DFT results

low-density a-InGaZnO4 model with ρ = 5.53 g·cm⁻³, O atom (neighbours In at 2.08 Å (which has 4 O), In at 2.18 Å (5 O), In at 2.28 Å (6 O), In at 2.33 Å (5 O); 2.65 Å from the defect) at an O vacancy (charge +2; the missing O was bonded to 3 In and 1 Ga; nearest metals In at 1.7 Å, Ga at 2.5 Å, In at 2.5 Å, In at 2.6 Å and Zn at 3.0 Å), broadened by 1 eV, energy scale aligned to the experimental peak of ZnO
functional: r2SCAN with a full core hole
remark: not checked against measurements; a learned potential made the glass; includes a lasting rearrangement of the glass
peak cross-section of the O K-edge absorption (1st of 4 peaks): 1.02 Mb
peak cross-section of the O K-edge absorption (2nd of 4 peaks): 0.75 Mb
peak cross-section of the O K-edge absorption (3rd of 4 peaks): 0.77 Mb
peak cross-section of the O K-edge absorption (4th of 4 peaks): 0.36 Mb